Simulation summary

PBE-D3 predicts that ZIF-type Be MOF with linker position 2 occupied by Br and both 4 and 5 by F has a bulk modulus B of 18.0 GPa, a static relative permittivity of 2.37 and a largest cavity diameter (LCD) of 9.15 Å.